DFT results

Compound; Symmetry; Functional; Bulk modulus (K) [GPa]
Ba2Ho(BO3)2Cl; P21/m, no. 11; r²SCAN; 72.2
C12H7ClFN3; P-1, no. 2; r2SCAN+rVV10; 11.6
W6MoCr; Cmmm; r²SCAN; 300
CoSn2; Cmce, no. 64; r²SCAN; 73.5
SrZn(CO3)2; R-3, no. 148; r²SCAN; 90.0
Sr6MgPd; Amm2, no. 38; r²SCAN; 13.7
Ni4In2N; I4/mmm, no. 139; r²SCAN; 137
Zr3SnO8; I-42m, no. 121; r²SCAN; 189
Sc2Fe; I4/mmm, no. 139; r²SCAN; 66.6
SmZn; Pm-3m, no. 221; r²SCAN; 56.6
Y2GeO5; C2/c; r²SCAN; 79.4
Tb7RuI12; R-3; r2SCAN+rVV10; 21.0
Ca6In2ON; Fm-3m, no. 225; r²SCAN; 53.0
Pd6PtAg2; C2/m, no. 12; r²SCAN; 165
Y3WO6(BO3); P63, no. 173; r²SCAN; 124
CaY4Si3O13; P63, no. 173; r²SCAN; 137